Computed values

tetragonal Ca4SnTe5 in I4/m
functional: HSE06
calculated min. direct gap: 1.74 eV
calculated energy gap including spin-orbit interaction: 1.61 eV

KMgAl2P3 in P63mc
functional: HSE06
calculated min. direct gap: 2.35 eV
density ρ: 2.21 g/cm3
energy relative to competing phases: 109 meV per atom